DFT results

| Formula | System | Functional | Remark | Result |
|---|---|---|---|---|
| a-InGaZnO4 at a low density of 5.53 g/cm³ | O atom (of a hydroxyl; neighbours Ga at 1.98 Å (which has 5 O), Zn at 2.04 Å (5 O), Ga at 2.26 Å (5 O); H at 0.967 Å; 0.97 Å from the defect) at interstitial H (charge +1; as a hydroxyl; nearest metals Zn at 2.4 Å, Ga at 2.6 Å, Ga at 2.6 Å, In at 3.1 Å and Zn at 3.2 Å) | r2SCAN with a full core hole | such values missed their lab check; a learned potential made the glass | O K-edge absorption onset shift relative to the same atom without the defect 1.14 eV; shift in the center of gravity of the O K-edge absorption relative to the same atom without the defect 0.70 eV |
| a-In–Ga–Zn–O with cation ratio In:Ga:Zn = 1:3:6 | O atom (neighbours Ga at 1.85 Å (which has 4 O), Zn at 1.89 Å (4 O), Zn at 1.94 Å (4 O)), melt-quench model no. 3, without defects, 1 eV smearing, energy calibration from the experimental ZnO peak position | r2SCAN with a full core hole | such values missed their lab check; a learned potential made the glass | rising-edge energy at 0.25 Mb in the O K-edge absorption spectrum 532.18 eV; O K-edge XAS centroid (528–548 eV) 538.87 eV; E_peak (O K-edge XAS, peak 1 of 4) 534.8 eV; energy of the 2nd of 4 peaks in the O K-edge XANES 538.1 eV; O K-edge photoabsorption peak location (no. 3 of 4) 541.5 eV; O K-edge NEXAFS peak position (4th of 4) 546.3 eV |